Simulation summary

Formula, Symmetry, System, Functional, Remark, Result
BaPbTiNbO₆, I4/mmm, at 4.5 GPa, DFT-PBEsol, -, density of electronic states g(E) within roughly 0.4 eV on either side of the Fermi level 0.222 states/eV per atom
AgMnTiSe₄, C2/m, on the lattice of AgMnTiS4, DFT-HSE06, -, density of electronic states g(E) within roughly 0.4 eV on either side of the Fermi level 0.252 states/eV per atom; maximum local spin moment 3.639 Bohr magnetons
Sc₃UCo₆Ge₂, P3m1, "+3% biaxial strain in the (0001) plane, other dimensions held", PBEsol+SOC, -, density of electronic states g(E) within roughly 0.4 eV on either side of the Fermi level 1.127 states/eV per atom; E(ε) − E(0) 26.91 meV atom⁻¹; half-trace of the in-plane stress tensor (compression negative) 9.652 GPa
HfZr₆In, Amm2, +0.8% uniaxial strain along [001], DFT-HSE06, -, density of electronic states g(E) within roughly 0.4 eV on either side of the Fermi level 0.936 states/eV per atom; E(ε) − E(0) 0.595 meV atom⁻¹; tension-positive uniaxial stress 0.912 GPa
Ti2W2CoPt3Si8, C2/m, -, DFT-HSE06, -, density of electronic states g(E) within roughly 0.4 eV on either side of the Fermi level 0.319 states/eV per atom
Y2TiMoCSi2, P1, -, DFT-PBEsol, -, density of electronic states g(E) within roughly 0.4 eV on either side of the Fermi level 0.608 states/eV per atom; spin polarisation near the Fermi level 0.23 %; maximum local spin moment 0.205 Bohr magnetons; energy measured from that of the Cm ordering with an unlike-pair fraction of 100% 0.580 meV atom⁻¹
ZnAl2B6, P6/mmm, P6/mmm order with 50% unlike pairs, DFT (LDA), -, density of electronic states g(E) within roughly 0.4 eV on either side of the Fermi level 0.114 states/eV per atom
TaMnSe₅, P2₁/m, -0.75% uniaxial strain along [010], r2SCAN+rVV10, not the ground state, density of electronic states g(E) within roughly 0.4 eV on either side of the Fermi level 0.280 states/eV per atom; spin polarisation near the Fermi level 64.10 %; maximum local spin moment 3.779 Bohr magnetons
CuBiTe, C2/c, -, DFT-r2SCAN, -, density of electronic states g(E) within roughly 0.4 eV on either side of the Fermi level 0.243 states/eV per atom; Hill shear modulus 16.05 GPa; E_Hill 40.55 GPa; ν_VRH 0.263; polycrystalline longitudinal elastic wave velocity v_l 2.448 km s⁻¹; polycrystalline shear wave velocity 1.388 km s⁻¹
Ta2VSnSe8, P3m1, -3% uniaxial strain along [11-20], optB86b-vdW+SOC, -, density of electronic states g(E) within roughly 0.4 eV on either side of the Fermi level 0.504 states/eV per atom; maximum local spin moment 1.225 Bohr magnetons; maximum absolute local orbital moment 0.026 Bohr magnetons
V2PdAuS4, P312, "+1% uniaxial strain along [0001], other dimensions held", DFT-r2SCAN, -, density of electronic states g(E) within roughly 0.4 eV on either side of the Fermi level 0.465 states/eV per atom; E(ε) − E(0) 2.039 meV atom⁻¹; tension-positive uniaxial stress 3.985 GPa
LiScPdGe, P4/nmm, -, SCAN, doubtful, density of electronic states g(E) within roughly 0.4 eV on either side of the Fermi level 0.415 states/eV per atom